When argyrodite Li$_6$PO$_5$Br (+1.5% biaxial strain parallel to (001), zero out-of-plane strain) is calculated with DFT-r2SCAN, the effective mass of electrons is 0.56 m_e.